## Cs₂KLa₃Te₃Se₃ (P1, No. 1)
HSE results
remark: doubtful: it includes the strain energy of another functional's geometry
E_mix (ref. Cs₂KLa₃Te₆ and Cs₂KLa₃Se₆, both C2/m): 7.283 meV per atom